| formula | symmetry | theory | DOS effective mass m$_d$* of the conduction band [m₀] | effective density of states in the conduction band at 300 K [cm^-3] | energy offset of the second conduction band from the first [eV] | m$_h$* [m₀] | density-of-states mass m$_d$* for holes [m₀] | effective valence band density of states (300 K) [cm^-3] |
|---|---|---|---|---|---|---|---|---|
| Tl$_3$TeO$_3$F$_3$ | R3m | DFT-r2SCAN | 0.89 | 2.1e+19 | 1.61 | 7.4 | 18 | 1.9e+21 |